With PET-MAD-S 1.6 (machine-learned potential), we obtain for SrLi$_6$F$_8$ in R$\bar{3}$ a frequency of the lowest Γ-point optical mode (negative values denote imaginary frequencies) of 132.9 cm⁻¹.
With DFT-PBEsol, we obtain for RbTe in Pbam (+1.6% strain applied along the [100] axis) a frequency of the lowest Γ-point optical mode (negative values denote imaginary frequencies) of 17.97 cm⁻¹.
Calculations on C$_9$H$_7$As$_3$ in P$\bar{1}$ (at 2 GPa) with r²SCAN+D3(BJ) yield a frequency of the lowest Γ-point optical mode (negative values denote imaginary frequencies) of 33.85 cm⁻¹.
With PET-OMAD-S (machine-learned potential), we obtain for Hf$_3$Zr$_2$NbN$_6$ in P3m1 a frequency of the lowest Γ-point optical mode (negative values denote imaginary frequencies) of 63.44 cm⁻¹.
With MACE-MPA-0 (machine-learned potential), we obtain for CaAg$_2$PbSSe$_3$ in P1 a frequency of the lowest Γ-point optical mode (negative values denote imaginary frequencies) of 33.48 cm⁻¹.
Calculations on Rb$_2$NiPbO$_4$ in P2/m with CHGNet 0.3.0 (machine-learned potential) yield a frequency of the lowest Γ-point optical mode (negative values denote imaginary frequencies) of 41.49 cm⁻¹.
With SevenNet-l3i5 (machine-learned potential), we obtain for NaLi2MoF6 in R-3 a frequency of the lowest Γ-point optical mode (negative values denote imaginary frequencies) of 102.6 cm⁻¹.
Calculations on C$_9$H$_9$ClO$_3$ in P2$_1$ (at 0.5 GPa) with r²SCAN+D3(BJ) yield a frequency of the lowest Γ-point optical mode (negative values denote imaginary frequencies) of 21.78 cm⁻¹.